Computed values

Q: What does PET-OMAD-S (machine-learned potential) give for TiTa₂WAl₈ in Imm2?
A: The E_f is -0.22 eV/atom.

Q: What does r²SCAN give for Mg₂CdZnS₄ in C2/m (remark: doubtful: it includes the strain energy of another functional's geometry)?
A: The E_f is -1.16 eV/atom.

Task: estimate the PET-OMat-S (machine-learned potential) result for TaNbCN in Pmm2.
Answer: E_f -0.76 eV/atom

Task: estimate the GGA-PBEsol result for Cu2InAlO4 in P-3m1.
Answer: E_f -1.57 eV/atom

Task: estimate the LDA result for TiNbB₂ in P4/mmm.
Answer: E_f -0.55 eV/atom

Task: estimate the GGA-PBEsol result for PtPd₂NiSi₄ in Pm.
Answer: E_f -0.64 eV/atom

Q: What does PBE+D3(BJ) give for Li₃Ag in P6₃/mmc?
A: The E_f is -0.15 eV/atom.

Task: estimate the LDA result for Hf₂TiSe₆ in P3̄m1 (remark: doubtful: it includes the strain energy of another functional's geometry).
Answer: E_f -1.25 eV/atom

Task: estimate the SevenNet-l3i5 (machine-learned potential) result for CoFe₂Pt in P4/mmm (remark: not the ground state).
Answer: E_f -0.19 eV/atom

Task: estimate the SCAN result for W₄GaAlC₂ in P6̄m2 (remark: doubtful: it includes the strain energy of another functional's geometry).
Answer: E_f 0.12 eV/atom

Task: estimate the GGA-PBEsol result for BaSrCuO3 in Imm2.
Answer: E_f -2.08 eV/atom

Task: estimate the RPBE result for TiMoS5 in Pmn21 (remark: doubtful: it includes the strain energy of another functional's geometry).
Answer: E_f -0.38 eV/atom